Simulation summary

## loss of one H atom from adsorbed CH3NH2 to the Mo(110) surface, leaving CH2NH2* and H*
harmonic transition-state theory on RPBE//rev-vdW-DF2 results
log10 of the forward rate coefficient in s⁻¹ at 200 °C: 4.0
log10 of the forward rate coefficient in s⁻¹ at 300 °C: 5.4
log10 of the forward rate coefficient in s⁻¹ at 400 °C: 6.4
log10 of the backward rate constant in site⁻¹ s⁻¹ at 300 °C and unit coverages: 2.8
log10 of the reactive sticking probability at 300 °C: -5.8

## reaction Ru(chd)* + O* → Ru(cyclo[CH2CHCHCHCHCH])* + OH* on Ru(10-11), chd: 1,3-cyclohexadiene
harmonic transition-state theory on rev-vdW-DF2 results
remark: this method missed its lab check on barriers
log₁₀(k1/s⁻¹), forward step, per site with θ = 1 for each adsorbed reactant, T = 200 °C: 1.5
log₁₀(k1/s⁻¹), forward step, per site with θ = 1 for each adsorbed reactant, T = 300 °C: 3.6
log₁₀(k1/s⁻¹), forward step, per site with θ = 1 for each adsorbed reactant, T = 400 °C: 5.1
log10 of the backward rate constant in site⁻¹ s⁻¹ at 300 °C and unit coverages: 2.6